Simulation summary

Pt4Hf2Mg2Sb3As in C2 was studied in DFT (r2SCAN), where its average distance between Sb and its 10 nearest neighbours equals 2.980 angstrom and its average distance between As and its 10 nearest neighbours equals 2.955 angstrom.